Computed values

Within rev-vdW-DF2, the band of the twist of NH2 bonded to Hf and Si (mixed with the wag of NH2 bonded to Hf and Si; 2 modes per cell) at the reacting site after the step N-H* + HfCl4 → N-HfCl3* + HCl on β-Si$_3$N$_4$(0001) with NH$_2$ and NH coverages of 6.0 and 6.0 nm⁻² (cell covering 1.5 square nanometres) (remark: not checked against measurements; the product may have lower forms) is found to have an IR intensity per cell with the field normal to the surface of 12 km/mol.
Within RPBE on rescaled r2SCAN geometries, an isolated [110] nanowire with a diameter of 0.86 nm, made of triniobium aluminide (#223) (24 atoms/cell, cell formula Al$_6$Nb$_{18}$) (remark: this method missed its lab check on elements' work functions) is found to have an electron work function of 3.32 eV.
Within r2SCAN-D4/SMD//B3LYP-D4, the aqueous cleavage of the Si-C bond of Si(OH)F2-CH3 (a cluster model of a low-k organosilicate) by HF with H3O⁺ (3 further explicit waters, etchant at 1 mol/L, its parts already together, associative path) (remark: this method missed its lab check) is found to have a Δ‡G at 25 °C (greatest increase from the reactants or any preceding local minimum) of 135.8 kJ/mol and a log10 of the Eyring rate constant per bond (s⁻¹) at 25 °C and 1 M preassociated etchant of -11.0.
Within HSE06 on r2SCAN+rVV10 geometries, scandium-doped HfO$_2$ in the polar Pca2_1 phase, Sc on 6.25% of cation sites with compensating V_O on 1.56% of O sites (lattice-matched to the polar phase's (001) plane under +2% biaxial strain, own minimum-energy orientation, cation disorder from a single Hf$_{30}$Sc$_2$O$_{63}$ SQS) (remark: not checked against measurements) is found to have a calculated band gap (counting any defect levels) of 5.12 eV.
Within B3LYP-D4/C-PCM, the first intermediate on the aqueous Si–N cleavage pathway for NH$_3$-assisted water attack on the silicon nitride cluster Si(NHSiH$_3$)(NH$_2$)$_2$-NHSiH$_3$ (3 further explicit waters, etchant at 1 mol/L, associative path; at this point: adduct) is found to have a Si-N bond distance (bond to the leaving group) of 1.760 angstrom, an interatomic distance between Si and O in the new bond of 1.882 angstrom and an entering group–reaction centre–leaving group bond angle of 90 degrees.
The ligand transfer Cl* + CH3COOH → CH3COO* + HCl, which hands CH3COO to a top Ni atom (originally bonded to 5 Cl) on (10-14) NiCl$_2$ (simulation cell with a 1.44 nm² cross-section parallel to the surface) was studied in ωB97M-V//r2SCAN+rVV10 (remark: r2SCAN+rVV10 missed its lab check on barriers), where its activation barrier relative to the adsorbed state equals 1.09 eV, its ΔE$_{TS}$ (relative to the separated reactants) equals 0.07 eV, its reverse barrier from the adsorbed products equals 0.02 eV and its overall barrier including desorption (largest rise from any state to a later one) equals 1.24 eV.
A surface O atom (bonded to Hf, and to Hf of the adsorbate; accepting an H bond from O; level with the adsorbate-free surface's top heavy atom) beside the adsorbed product of the step O-Hf(C5H5)(NMe2)2* + O → O-Hf(C5H5)(NMe2)(NMeCH2)* + OH (earlier: HfCp(NMe2)3 binds at O-H and loses NMe2 as HNMe2) on hydroxylated monoclinic HfO2(-111), with 2.3 terminal OH and 2.3 bridging OH per nm² (coverage 0.76 per nm²) was studied in PBEsol ΔSCF on r2SCAN+rVV10 geometries (remark: its lab check passed, but had no case like this; the product may have lower forms), where its BE(O 1s) relative to E$_{vac}$ of the surface prior to adsorption (single-line experimental calibration) equals 534.78 eV and its O 1s core-level shift with respect to the substrate line equals -0.56 eV.
adsorbed Al(CH$_3$)$_2$Cl on Al-terminated Al$_3$Ti(110) carrying 15.0 pre-adsorbed F per nm² (1.4 nm² of surface per periodic cell) was studied in optB88-vdW//rev-vdW-DF2 (remark: the same calculation in rev-vdW-DF2 missed its lab check on clean surfaces; the surface itself rearranges; the layer rearranges into a higher form than its reference, and a lower one may exist; an adsorbate has partly split; an adsorbed state may be short-lived; the layer has a lower arrangement that the search missed; may include a further rebuilding of the surface; it binds differently on the clean surface), where its adsorption energy difference from the bare surface (positive if weaker) equals -0.30 eV.
the pre-reactive complex of the gas-phase protonolysis reaction WOF$_4$ + (CH$_3$)$_3$CNH$_2$ -> WO((CH$_3$)$_3$CNH)F$_3$ + HF (S = 0) was studied in ωB97X-D3(BJ), where its tungsten–fluorine distance for the bond that the reaction cleaves equals 1.87 angstrom, its MBO(W–F) for the bond broken during the reaction equals 0.98, its hydrogen–nitrogen distance for the bond that the reaction cleaves equals 1.02 angstrom, its MBO(H–N) for the bond broken during the reaction equals 0.96, its distance between the W and N atoms that become bonded in the reaction equals 2.40 angstrom and its W-N MBO (bond formed on reaction) equals 0.31.
The point defect Cr$_\text{B}$ in cubic boron monoarsenide (charge-state-specific ground-state geometry) was studied in DFT (r2SCAN) (remark: not checked against measurements), where its relaxation volume of the defect with charge 0 equals 15.8 Å3, its minimum dE_f/dε over defect orientations for biaxial tensile strain in the (001) plane, charge state 0 equals -265 meV/%, its maximum dE_f/dε over defect orientations for biaxial tensile strain in the (001) plane, charge state 0 equals -188 meV/%, its strain sensitivity of the defect formation energy under [110] uniaxial tensile stress, signed minimum over orientations (q = 0) equals -194 meV/% and its highest slope of formation energy vs. tensile strain among defect orientations, uniaxial stress along [110], charge 0 equals -67 meV/%.
The reaction In-O + HBr → In-Br + H-O of one molecule with one In-O bond in non-crystalline InGaZnO$_4$ (attack at In in 6-fold O coordination, breaking a typical 2.08 Å bond to O, which has 2 Ga and 2 In nearest neighbors and bond angles of 104°, 122° and 131° with that bond) was studied in r2SCAN on r2SCAN+rVV10 geometries (remark: the same calculation in r2SCAN+rVV10 missed its lab check on reaction energies; a learned potential made the glass; other bonds change too; the search is unsure in glasses with a metal; the molecule falls apart with no barrier; the attacked bond doesn't fully break), where its overall reaction energy from the free gas molecule and guest-free glass to the product (negative if downhill) equals 1.93 eV.
Within DFT (r2SCAN), a struck S lattice atom in tungsten disulphide (2H, PKA with 3 W neighbours, 150 atoms, T = 0 K, r2SCAN+rVV10 lattice, direction [-0.18 -0.82 1 0.12], 50° from the closest bond vector, passing 0.8 Å from the W atom 3.9 Å ahead, one run with E$_{PKA}$ = 11.9 eV) (remark: not checked against measurements) is found to have a trajectory's peak potential energy above that of the defect-free crystal of 10.24 eV.
Within hybrid DFT (HSE06), an adatom of Pt on free-standing monolayer 1T-ZrSe2 (remark: such sites, shapes and spins missed their lab check) is found to have a net Bader charge of Pt in the 0 charge state of -0.45 e, a M$_{tot}$ (spin only, q = -1) of 1 μB, a Pt–Se bond length to the nearest neighbor (q = -1) of 2.45 angstrom, a perpendicular height of the Pt atom above the sheet's outermost atomic plane for q = -1 of 0.31 angstrom, a net Bader charge of Pt in the -1 charge state of -0.52 e and a M$_{tot}$ (spin only, q = -2) of 0.0 μB.
Within r2SCAN with a full core hole, an O atom (neighbours Ga at 1.84 Å (which has 4 O), Ga at 1.95 Å (4 O), Ga at 2.09 Å (4 O); 1.99 Å from the defect) at an O vacancy (charge +2; the missing O was bonded to 3 Ga; nearest metals Ga at 1.7 Å, Ga at 2.4 Å, Ga at 2.7 Å, Ga at 2.9 Å and Ga at 3.2 Å) in a-Ga-Zn-O (cation ratio Ga:Zn = 5:1) (broadening of 1 eV, energy axis shifted so the ZnO peak matches experiment) (remark: not checked against measurements; a learned potential made the glass) is found to have an O K-edge absorption cross section at the 1st of 4 peaks of 1.23 Mb, a cross section at the 2nd of 4 maxima in the O K-edge NEXAFS of 1.20 Mb, an O K-edge absorption cross section at the 3rd of 4 peaks of 0.70 Mb and an O K-edge absorption cross section at the 4th of 4 peaks of 0.66 Mb.
Within G0W0@r2SCAN + r2SCAN relaxation energies, interstitial Ag in Zn2SnO4 (P4122) (remark: a lower state may be missing; less sure for a partly filled d or f shell; the host's gap may be too narrow; not converged with the cell's size; not checked against measurements) is found to have an ε(+2/+1) − E$_v$ of 0.78 eV.
Within hybrid DFT (HSE06), As on Si's site next to S on Si's site in diamond cubic Si (Fd-3m) (charge 0, spin 1/2, about Cs symmetry, nucleus: Si with 4 Si at 2.36 to 2.37 Å, 5.88 Å from the atom with the most spin, mean of 2 alike) (remark: the cell is far too small for this state) is found to have a Voronoi atomic spin population ρ of 0.008 electrons, a s-projected spin magnetization within the atom's PAW sphere of 0.002 electrons and a PAW-sphere p spin population of the atom of 0.001 electrons.
An In atom (bonded to 6 O at 2.12 to 2.28 Å) in amorphous In-Ga oxide (In:Ga = 3:1) (defect-free, quenched sample 5) was studied in r2SCAN with semicore states (remark: such values missed their lab check, which had only other elements; a learned potential made the glass), where its ¹¹⁵In C_Q equals 128 MHz.
P42/nmc tetragonal Hf$_{0.5}$Zr$_{0.5}$O$_2$ containing 3.12% calcium and 6.25% tantalum on the metal sites (zero stress, one Zr$_{15}$Hf$_{14}$Ta$_2$CaO$_{64}$ special quasirandom structure (SQS)) was studied in DFT (r2SCAN) (remark: the same calculation in r2SCAN+rVV10 missed its lab check; the tetragonal cell is distorted, and is tetragonal only on average), where its relative energy with respect to the ferroelectric Pca2_1 phase equals 41.2 meV per formula unit.
The point defect Mg$_\text{B}$ in cubic boron nitride (charge-state-specific ground-state geometry) was studied in hybrid DFT (HSE06) (remark: not checked against measurements), where its relaxation volume of the defect with charge 0 equals 9.9 Å3, its dE_f/dε for biaxial strain in the (001) plane, tension positive, q = 0 equals -390 meV/%, its strain sensitivity of the defect formation energy under [110] uniaxial tensile stress, signed minimum over orientations (q = 0) equals -214 meV/% and its highest slope of formation energy vs. tensile strain among defect orientations, uniaxial stress along [110], charge 0 equals -180 meV/%.
The reaction O-H* + ZrCp(NMe2)3 → O-Zr(NMe2)3* + CpH (first ligand exchange) on α-cristobalite SiO$_2$(101) surface with 4.9 single silanol groups/nm² (calculated in a cell of 1.63 square nanometers) was studied in transition-state theory on HSE06-D3(BJ)//r2SCAN+rVV10 with a ωB97M-V cluster correction (remark: r2SCAN+rVV10 missed its lab check on barriers; a barrierless path may exist; a higher saddle may lie on the way), where its log10(k$_f$/s⁻¹) at 100 °C starting from the adsorbed pre-reaction complex equals 1.0, its log10(k$_f$/s⁻¹) at 200 °C starting from the adsorbed pre-reaction complex equals 3.6, its log10(k$_f$/s⁻¹) at 300 °C starting from the adsorbed pre-reaction complex equals 5.4 and its log10(k$_f$/s⁻¹) at 400 °C starting from the adsorbed pre-reaction complex equals 6.6.
An isolated [100] nanowire with a diameter of 0.45 nm, made of palladium monosilicide (#62) (6 atoms/cell, cell formula Pd$_3$Si$_3$) was studied in RPBE on rescaled r2SCAN geometries (remark: partly reconstructed from the ideal cut), where its broadened density of states at the Fermi level (E$_F$ in the band gap) equals 0.0050 states/(eV atom).
The N-N pair (interstitial N) in RuAl (Pm-3m) (CsCl type structure, 108-site supercell) was studied in DFT (r2SCAN) (remark: not checked against measurements), where its binding energy (most stable structure identified, positive for attraction and negative for repulsion) equals -0.054 eV.
Within r2SCAN+rVV10, Ge-doped 2H-WSe$_2$ (P63/mmc) with 2.08% of Se sites substituted (6.7×10²⁰ cm⁻³) (bulk layered material, dopants in the neutral charge state, periodically repeated, pristine-host r2SCAN+rVV10 cell parameters, 3m point symmetry at the dopant site) (remark: not checked against measurements) is found to have an interatomic distance from Ge averaged over its first nearest neighbors (1NN) of 2.468 angstrom, a displacement Δr of Ge relative to the host lattice site of 0.24 angstrom and an avg. NN bond length of the replaced host atom (undoped) of 2.533 angstrom.
solid Er(bipy)(C6H9O2)3 (C6H9O2 has SMILES CCC(=O)C=C(C)[O-]) (4 formula units per primitive cell of the P21/c molecular crystal) was studied in rev-vdW-DF2, where its mean Er–O bond distance equals 2.302 angstrom, its mean Er–N bond distance equals 2.544 angstrom, its shortest intermolecular O···H distance equals 2.26 angstrom, its shortest intermolecular C···H distance equals 2.61 angstrom and its min. intermol. H-H dist. equals 2.09 angstrom.